DFT results

- scandium palladium arsenide (ScPdAs) (Pnma, No. 62): HSE06 hybrid DFT (remark: doubtful: it includes the strain energy of another functional's geometry) formation energy -1.36 eV per atom
- BaPt2In intermetallic (R-3m, No. 166): PET-OMat-S (machine-learned potential) formation energy -0.67 eV per atom
- LaYPdCu intermetallic (Amm2, No. 38): r2SCAN+SOC formation energy -0.53 eV per atom
- ILaLiN (R3m, No. 160): RPA@r2SCAN (remark: doubtful: it includes the strain energy of another functional's geometry) formation energy -1.32 eV per atom
- copper mercury tin telluride (Cu2HgSnTe4) (I-42m, No. 121): DFT (PBEsol) formation energy -0.12 eV per atom
- SrCuAg intermetallic (P-6m2, No. 187): DFT-LDA formation energy -0.13 eV per atom
- indium aluminum arsenide (In5Al3As8) (R3m, No. 160): DFT (PBEsol) formation energy -0.26 eV per atom
- YBiOS2 (Ima2): r2SCAN+D3(BJ) (remark: doubtful: it includes the strain energy of another functional's geometry) formation energy -1.88 eV per atom
- ZrPt4Sn (F-43m): MACE-MPA-0 (machine-learned potential) formation energy -0.56 eV per atom
- strontium gold indium germanide (SrAuIn2Ge) (I4mm, No. 107): DFT-LDA formation energy -0.53 eV per atom
- calcium silver sulfide (CaAg2S2) (P-3m1, No. 164): WC formation energy -0.97 eV per atom
- lithium indium gallium selenide (Li2InGaSe4) (I-42m, No. 121): DFT (PBEsol) formation energy -0.85 eV per atom
- MgTaRh2 (Fm-3m): DFT-LDA formation energy -0.56 eV per atom
- AlAgCu2 intermetallic (P4mm, No. 99): optB86b-vdW formation energy -0.07 eV per atom
- Ag2Al intermetallic (P-62m, No. 189): PET-OMAD-S (machine-learned potential) formation energy -0.11 eV per atom
- cobalt silver carbide (Co3AgC) (Pm-3m, No. 221): MACE-MPA-0 (machine-learned potential) formation energy 0.23 eV per atom
- barium calcium cadmium sulfide (BaCaCdS3) (Cmcm, No. 63): DFT-LDA (remark: doubtful: it includes the strain energy of another functional's geometry) formation energy -1.71 eV per atom
- Ti3InAl2 intermetallic (P4/mmm, No. 123): r2SCAN meta-GGA formation energy -0.39 eV per atom
- Fe2LiPSi (I4mm, No. 107): vdW-DF2 formation energy -0.36 eV per atom
- ScZn2SbS5O (P1): MACE-MPA-0 (machine-learned potential) formation energy -0.86 eV per atom
- CaNbVO6 (Cm): DFT (PBEsol) formation energy -2.81 eV per atom
- FNa3O4 (I4/mmm, No. 139): DFT (PBEsol) formation energy -1.19 eV per atom
- Cd6SSe5 (P3m1, No. 156): r2SCAN meta-GGA formation energy -0.77 eV per atom
- TaNbWMo intermetallic (P4mm, No. 99): r2SCAN+SOC formation energy -0.12 eV per atom